| formula | space group | case | method | remark | result |
|---|---|---|---|---|---|
| α-quartz silica | - | S–O complex (S_O–Oᵢ), charge -1, spin 1/2, about C1 symmetry, nucleus: O with 2 Si at 1.61 to 1.62 Å, 2.8 Å from the atom with the most spin | DFT-HSE06 | this charge is never the stable one | p-projected spin magnetization within the atom's PAW sphere 0.010 electrons |
| Si(100)-(2×1) with two H atoms per dimer, one at each end | - | C atom (in C7H9Mn; bonded to 2 H and 2 C) of the adsorbed product of the step Si-H* + Mn(EtCp)2 → Si-Mn(EtCp)* + EtCpH, surface coverage 0.85 nm⁻² | r²SCAN ΔSCF on r²SCAN+rVV10 geometries | not checked against measurements; the free molecule's spin state is unsure; the product may have lower forms | ΔBE(C 1s) vs. gas-phase CH₄ (reference C bonded to 4 H) -0.81 eV; initial-state contribution to the C 1s core-level shift relative to C bonded to 4 H in gas-phase CH₄ 1.37 eV; core-hole screening part of the C 1s CLS relative to C coordinated to 4 H in an isolated CH₄ molecule -2.18 eV |
| fluorinated monoclinic HfO₂(001) with 7.6 × 10¹⁴ bridging F atoms/cm² | - | surface Hf atom (bonded to 4 O and 2 F, and to C of the adsorbate; 1.0 Å below the adsorbate-free surface's top heavy atom) beside intact adsorbed C2H4, surface coverage 0.95 nm⁻² | r²SCAN ΔSCF on r²SCAN+rVV10 geometries | its lab check passed, but had no case like this; one of several forms of this termination; the surface is metastable, as it has a lower form; less sure for a transition metal in a compound | Hf 4f7/2 core-level shift with respect to the substrate line 0.17 eV; Hf 4f7/2 initial-state shift vs. the substrate line -0.06 eV; screening component of the substrate-referenced hafnium 4f7/2 binding-energy shift 0.23 eV |
| gaseous RhHF2 | - | name: difluorohydridorhodium | binary-encounter-Bethe (BEB) theory on G0W0 levels//ωB97X-D3(BJ) | not checked against measurements | electron-impact TICS at 100 eV 8.13 Å²; electron-impact TICS at 200 eV 7.20 Å²; electron-impact TICS at 500 eV 4.65 Å²; electron-impact TICS at 1000 eV 2.93 Å² |
| a-InZnO (In:Zn = 2:1) | - | O atom (bonded to 3 In at 2.05 to 2.21 Å), pristine structure from quench run 3 | r²SCAN with semicore states | such values missed their lab check; a learned potential made the glass | oxygen-17 quadrupolar coupling C_Q 2.87 MHz |
| gaseous SePh2 | - | name: diphenylselenium | binary-encounter-Bethe (BEB) theory on G0W0 levels//ωB97X-D3(BJ) | this method missed its lab check | peak electron-impact TICS 32.7 Å² |
| bare C54-TiSi2(001) | - | C atom (bonded to 3 H and C, and to Ti of the surface) of intact adsorbed Ta(NtBu)(NEt2)3, coverage 0.64 per nm² | r²SCAN+rVV10 | the thin slab distorts; the surface is metastable, as it has a lower form; partly dissociated, with a bond stretched by over 18%; at best metastable, as a reacted form is lower; a bond of the surface opens | distance from C to its nearest bonded H neighbour 1.09 angstrom; longest C–H bond 1.11 angstrom; bonded C–C distance 1.54 angstrom; C–Ti bond length to the surface 2.69 angstrom; height along the surface normal, measured from the adsorbate-free slab's topmost heavy atom 2.7 angstrom |
| indium phosphide (InP) | F-43m | primary In recoil, one simulation of a primary knock-on atom with 4 bonds to phosphorus, 0 K cell of 144 atoms, launched with 11.9 eV roughly 3° off [111] and 3° from head-on toward a bonded neighbor, launch line passing 0.1 Å from the phosphorus atom 2.5 Å ahead | DFT-r2SCAN | not checked against measurements | trajectory maximum of E_pot − E_pot(perfect crystal) 10.28 eV |
| HfO2 on Si(001) | - | Si atom (bonded to 2 O at 1.63 to 1.64 Å and 2 Si at 2.33 Å; bonded to the added O; 0.6 Å into the Si from the interface) at a Si dangling bond (backed by two Si and one O) with added OH (charge 0; 0.4 Å into the amorphous HfO2 from the interface) in a stack | HSE06 ΔSCF | atoms' shifts narrowly missed their lab check; one small model of the interface; the frozen core made Si's shifts 12% too large in test molecules | Si 2p XPS chemical shift from the mean binding energy inside the defect-free silicon 1.29 eV |
| rutile SnO2 | P42/mnm | Al on Sn's site next to In on Sn's site, charge -1, spin 1/2, about Cs symmetry, nucleus: O with 1 Al at 2.06 Å, 1 Sn at 2.18 Å and 1 In at 2.31 Å, with the most spin | DD-PBE0 on HSE06 geometries | - | Fermi contact hyperfine coupling a_iso of ¹⁷O -51.3 MHz; electron–nuclear dipolar coupling constant T for ¹⁷O (A∥ = A_iso + 2T) -131 MHz; CQ(¹⁷O) -13.6 MHz; integrated spin magnetization in the atom's Voronoi volume 0.897 electrons |
| magnesium oxide (MgO) | - | B–Ga complex (B_Mg–Ga_Mg), ground-state configuration in each charge state | DFT-r2SCAN | not checked against measurements | trap level Et − Ev (2+/0) 4.25 eV; pressure derivative of the (+2/0) level position above the valence-band maximum 34 meV/GPa; pressure coefficient of the depth of the (+2/0) charge transition level below the conduction band edge 27 meV/GPa |
| SiH₄ adsorbed on the (211) face of iridium with an existing adlayer of 1.6 acac/nm² | - | 1.82 nm² cell, acac: acetylacetonate | rev-vdW-DF2 | this method missed its lab check on clean surfaces; the layer rearranges into a lower form than its reference; it may split as it lands; the search may have missed a lower arrangement of the layer | adsorption energy E_ads (negative = bound) -0.23 eV |